Simulation summary

Sr3PbTe4 (strontium lead telluride) (P4/mmm) by GGA-PBEsol (remark: without LO-TO splitting) -> top zone-centre optical mode 131 cm-1